Simulation summary

[HSE06 on r2SCAN geometries] amorphous InGaZnO_x (In/Ga/Zn molar ratio 3/1/2), O atom (bonded to 2 In and 1 Ga; 3.56 Å from the defect) at an O vacancy holding one H (charge -1; as H on metal; the missing O was bonded to 1 In and 3 Zn; nearest metals Zn at 1.7 Å, Zn at 1.9 Å, In at 2.0 Å, Zn at 2.1 Å and Zn at 3.3 Å) (remark: such values missed their lab check; a learned potential made the glass; it may ionize in a larger cell; metals trap two of the electrons, and in HSE06 such forms are almost never as stable as charge +1): ¹⁷O quadrupole coupling constant (C_Q) = 5.29 MHz
[HSE06 on r2SCAN geometries] amorphous In-Ga-Zn oxide (In:Ga:Zn = 4:2:3), O atom (bonded to 3 In and 1 Zn; 3.39 Å from the defect) at interstitial H (charge +1; as a hydroxyl; nearest metals In at 2.6 Å, In at 2.7 Å, In at 2.8 Å, In at 2.9 Å and Ga at 3.1 Å) (remark: such values missed their lab check; a learned potential made the glass): ¹⁷O quadrupole coupling constant (C_Q) = -2.59 MHz
[r²SCAN] amorphous InGaZnO_x (In/Ga/Zn molar ratio 10/1/1), O atom (bonded to 4 In at 2.09 to 2.24 Å), defect-free, melt-quenched sample 6 (remark: such values missed their lab check; a learned potential made the glass): ¹⁷O quadrupole coupling constant (C_Q) = 3.28 MHz, η_Q = 0.28
[LAK on r2SCAN geometries] amorphous Ga-Zn oxide (Ga:Zn = 5:1), O atom (bonded to 3 Ga; 3.55 Å from the defect) at interstitial H (charge -1; as H on metal; nearest metals Ga at 1.7 Å, Ga at 1.8 Å, Ga at 2.8 Å, Ga at 3.0 Å and Ga at 3.6 Å) (remark: such values missed their lab check; a learned potential made the glass; usually not the lowest form at this charge; includes a lasting rearrangement of the glass): ¹⁷O quadrupole coupling constant (C_Q) = 3.44 MHz
[HSE06 on r2SCAN geometries] amorphous In-Zn-O with In:Zn = 1:1, O atom (bonded to 4 In; 3.24 Å from the defect) at interstitial H (charge -1; as a hydroxyl; nearest metals In at 2.5 Å, In at 2.5 Å, In at 2.7 Å, Zn at 2.8 Å and In at 2.9 Å) (remark: such values missed their lab check; a learned potential made the glass; it may ionize in a larger cell; metals trap two of the electrons, and in HSE06 such forms are almost never as stable as charge +1): ¹⁷O quadrupole coupling constant (C_Q) = 3.06 MHz
[HSE06 on r2SCAN geometries] amorphous In2O3, O atom (bonded to 3 In; 3.91 Å from the defect) at interstitial H (charge -1; as a hydroxyl; nearest metals In at 2.6 Å, In at 2.7 Å, In at 2.8 Å, In at 3.5 Å and In at 3.6 Å) (remark: such values missed their lab check; a learned potential made the glass; the structure isn't a minimum in HSE06; it may ionize in a larger cell; metals trap two of the electrons, and in HSE06 such forms are almost never as stable as charge +1; includes a lasting rearrangement of the glass): ¹⁷O quadrupole coupling constant (C_Q) = 5.96 MHz
[HSE06 on r2SCAN geometries] amorphous In-Ga-Zn oxide (In:Ga:Zn = 1:3:6), O atom (bonded to 1 In and 2 Ga; 2.00 Å from the defect) at interstitial H (charge +1; as a hydroxyl; nearest metals Zn at 2.3 Å, Ga at 2.5 Å, Ga at 2.6 Å, Zn at 2.7 Å and Ga at 3.1 Å) (remark: such values missed their lab check; a learned potential made the glass): ¹⁷O quadrupole coupling constant (C_Q) = 4.24 MHz
[HSE06 on r2SCAN geometries] amorphous InGaZnO_x (In/Ga/Zn molar ratio 3/2/1), O atom (bonded to 1 In, 1 Ga and 1 Zn; 2.33 Å from the defect) at interstitial H (charge +1; as a hydroxyl; nearest metals Zn at 2.3 Å, In at 2.4 Å, In at 2.6 Å, In at 2.7 Å and In at 3.5 Å) (remark: such values missed their lab check; a learned potential made the glass): ¹⁷O quadrupole coupling constant (C_Q) = 5.11 MHz
[r²SCAN] amorphous InGaZnO_x (In/Ga/Zn molar ratio 2/3/1), O atom (bonded to 1 In, 2 Ga and 1 Zn; 3.05 Å from the defect) at an O vacancy holding one H (charge -1; as H on metal; the missing O was bonded to 1 In, 1 Ga and 2 Zn; nearest metals Zn at 1.8 Å, Zn at 1.9 Å, Ga at 2.1 Å, In at 2.4 Å and In at 3.4 Å) (remark: such values missed their lab check; a learned potential made the glass; metals trap two of the electrons, and in HSE06 such forms are almost never as stable as charge +1): ¹⁷O quadrupole coupling constant (C_Q) = 4.37 MHz, η_Q = 0.25
[HSE06 on r2SCAN geometries] amorphous In-Zn oxide (In:Zn = 1:2), O atom (bonded to 2 In and 2 Zn; to 3 In and 2 Zn without the defect; 3.37 Å from the defect) at an O vacancy with two H 4.3 Å away (charge 0; as two H on metals; the missing O was bonded to 4 In; the metals nearest to the vacant site are In at 2.2 Å, In at 2.7 Å, In at 2.7 Å, In at 2.9 Å and Zn at 3.0 Å) (remark: such values missed their lab check; a learned potential made the glass; includes a lasting rearrangement of the glass): ¹⁷O quadrupole coupling constant (C_Q) = -1.31 MHz
[HSE06 on r2SCAN geometries] amorphous In-Ga-Zn oxide (In:Ga:Zn = 1:2:1), O atom (bonded to 2 Ga and 2 Zn at 1.93 to 2.16 Å), defect-free, quenched sample 5 (remark: such values missed their lab check; a learned potential made the glass): ¹⁷O quadrupole coupling constant (C_Q) = -1.10 MHz
[r²SCAN] amorphous Ga-Zn oxide (Ga:Zn = 1:1), O atom (bonded to 2 Ga and 2 Zn; 3.05 Å from the defect) at an O vacancy holding two H (charge +2; as one H on metal and a hydroxyl; the missing O was bonded to 2 Ga and 1 Zn; nearest metals Ga at 1.9 Å, Ga at 1.9 Å, Ga at 3.5 Å, Zn at 3.8 Å and Ga at 3.8 Å) (remark: such values missed their lab check; a learned potential made the glass; includes a lasting rearrangement of the glass; the sign means little, as η is near 1): ¹⁷O quadrupole coupling constant (C_Q) = 2.78 MHz, η_Q = 0.93
[LAK on r2SCAN geometries] amorphous Ga2O3, O atom (bonded to 4 Ga; to 3 Ga without the defect; 2.78 Å from the defect) at an O vacancy (charge +2; the missing O was bonded to 3 Ga; nearest metals Ga at 1.9 Å, Ga at 2.2 Å, Ga at 2.9 Å, Ga at 3.0 Å and Ga at 3.2 Å) (remark: such values missed their lab check; a learned potential made the glass; includes a lasting rearrangement of the glass): ¹⁷O quadrupole coupling constant (C_Q) = 3.53 MHz
[HSE06 on r2SCAN geometries] amorphous Ga-Zn-O with Ga:Zn = 2:1, O atom (bonded to 2 Ga and 1 Zn at 1.80 to 1.97 Å), defect-free, melt-quenched sample 7 (remark: such values missed their lab check; a learned potential made the glass): ¹⁷O quadrupole coupling constant (C_Q) = 5.19 MHz
[r²SCAN] amorphous InGaZnO_x (In/Ga/Zn molar ratio 2/1/2), O atom (bonded to 3 In and 1 Zn at 2.06 to 2.23 Å), defect-free, melt-quenched sample 6 (remark: such values missed their lab check; a learned potential made the glass): ¹⁷O quadrupole coupling constant (C_Q) = -3.46 MHz, η_Q = 0.73
[r²SCAN] amorphous In-Zn-O with In:Zn = 5:1, O atom (bonded to 4 In; 2.98 Å from the defect) at an O vacancy holding two H (charge +2; as one H on metal and a hydroxyl; the missing O was bonded to 3 In; nearest metals In at 2.0 Å, In at 2.3 Å, In at 2.7 Å, Zn at 2.8 Å and In at 3.5 Å) (remark: such values missed their lab check; a learned potential made the glass): ¹⁷O quadrupole coupling constant (C_Q) = 1.98 MHz, η_Q = 0.52